Al(C2H5)3 adsorbed on Al-terminated RuAl(100) precovered with 2.5 acac per nm², 1.61 nm² cell, acac: acetylacetonate; RPBE//rev-vdW-DF2 (remark: the same calculation in rev-vdW-DF2 missed its lab check on clean surfaces); adsorption energy (negative values indicate binding): 1.49 eV
W in Im-3m, under a constant hydrostatic pressure of 4 GPa, in tension along [100], other stresses relaxed, stress and strain counted from the hydrostatic state; RPBE; true stress at 15% tensile strain: 28.5 GPa; true stress at 16.2% tensile strain: 28.2 GPa; true stress at 17.5% tensile strain: 27.3 GPa
lone iridium (Ir) atom on free-standing monolayer h-BN with an isolated B vacancy, lattice stretched 6% in both in-plane directions, adatom at its binding site; r²SCAN+rVV10; electrons lost by Ir according to Bader charge analysis: 0.92 e; m$_{Hirshfeld}$(Ir): 0.00 Bohr magnetons; net spin magnetization: 0 Bohr magnetons; shortest Ir–N interatomic distance: 1.92 Å
planar-constrained hexagonal h-GaN with 16.7% of the cations replaced by La, lattice-matched in plane to wurtzite (0001), biaxially strained by +3%, one SQS supercell (Ga$_{40}$La$_8$N$_{48}$); r²SCAN+rVV10; cell volume per cation: 25.72 Å3; axial ratio c/a: 1.495; average biaxial film stress σ$_f$ (compressive negative): -1.4 GPa
amorphous SiO$_2$ surface with 4.1 OH groups per nm², band of the skeletal bend at N bonded to two C and Hf (mixed with the skeletal bend at Hf bonded to three N and O; 2 modes per cell) at the reacting site after the step O-H* + Hf(NEtMe)4 → O-Hf(NEtMe)3* + HNEtMe, 1.5 nm² supercell; rev-vdW-DF2 (remark: such values missed their lab check in r2SCAN+rVV10; one small patch, and a learned potential made the glass; the product may have lower forms; less sure, as it couples to atoms that were held); intensity-weighted centroid of the harmonic frequencies: 410 cm^-1
cassiterite (tin dioxide), Si substitutional on Sn (Si$_{Sn}$), charge +1, spin 1/2, about C2v symmetry, nucleus: Sn with 6 O at 2.05 to 2.14 Å, 4.13 Å from the atom with the most spin, mean of 4 alike; PBEsol on HSE06 geometries; spin density integrated over the atom's Voronoi cell: -0.001 electrons
clean CoSi$_2$(111) surface with Si–Co–Si trilayer termination, O atom (bonded to 2 O) of intact adsorbed O3, adsorbate coverage of 0.91 per nm²; r²SCAN ΔSCF on r²SCAN+rVV10 geometries (remark: not checked against measurements; at best metastable, as a reacted form is lower); core-level O 1s binding-energy shift (relative to O bonded to 2 O in gaseous O3, after adding the adsorbate-free surface's work function): -9.92 eV; initial-state part of the O 1s shift (relative to O bonded to 2 O in gaseous O3, after adding the adsorbate-free surface's work function): -3.99 eV; final-state (screening) part of the O 1s shift (relative to O bonded to 2 O in gaseous O3, after adding the adsorbate-free surface's work function): -5.93 eV
O vacancy (V_O) in an MIM stack of amorphous Al$_2$O$_3$ with TaN(001) electrodes, 4.8 more O atoms/nm², distance to the outermost electrode plane 5.7 Å, interface 2, in am-Al$_2$O$_3$, coordination 3 Al, sheet density 8.0×10¹³ cm⁻²; LAK (remark: one site in one model; includes a wider rearrangement of the stack; not checked against measurements); E$_{form}$ (E$_F$ = electrode Fermi level, μ referenced to molecular O$_2$): 6.77 eV; scavenging energy for moving this site's O to an interstitial site inside the electrode (negative = favourable): 5.31 eV; segregation energy of this site's O to the nearer interface (negative = segregation favored): 3.64 eV